r2SCAN predicts that Ag3MgAl3S7 [R3] has a heat of formation of -0.96 eV per atom.
r2SCAN+rVV10 gives the (100) BiInO6Sn4Zn6 surface [#8] a specific surface energy of 0.57 J m-2.
r2SCAN+rVV10 gives Ba3Ge4Te [#62] a bulk modulus K of 30 GPa.
G0W0 with spin-orbit coupling predicts that BiF3In2O3 [#13] has a calculated E_gap of 4.09 eV.
r2SCAN predicts that CoPt2Sn3Te3 [#29] has a shear modulus of 50 GPa and a Young modulus of 129 GPa.
r2SCAN gives Ge3RhSr [#65] a mean atomic volume of 21.2 Å^3/atom.
r2SCAN gives La2MgNi2 [#127] a theoretical density of 6.15 g/cm³, an energy above the convex hull of competing phases of -6 meV/atom, an E_coh of 4.02 eV per atom and a N(EF) of 0.70 per eV per atom.
r2SCAN gives Nb4O7Sr2 [#139] a theoretical density of 6.11 g/cm³, an energy above the convex hull of competing phases of 57 meV/atom, an E_coh of 6.48 eV per atom and a N(EF) of 0.26 per eV per atom.